Zn substituting for Si at the (011) twin boundary in C54 TiSi2, 0.88 solute atoms nm⁻², cell setting with a shortest and c longest by RPBE (remark: not checked against measurements) => E_seg at the most stable site vs. the same site type in bulk TiSi2 (negative if bound) -0.16 eV